{"compound": "3C-carborundum", "system": "substitutional ruthenium on the silicon site (RuSi), zero net charge", "method": "HSE06 (partly with r2SCAN force constants) + T-matrix and Boltzmann transport", "remark": "the same calculation in r2SCAN missed its lab check; may not be converged in the phonon mesh; rough, as it's largely extrapolated to long waves; from a small supercell, whose images affect the defect strongly", "phonon thermal conductivity at 300 K and a defect density of 1 × 10²¹ cm⁻³ [W m-1 K-1]": 80.1}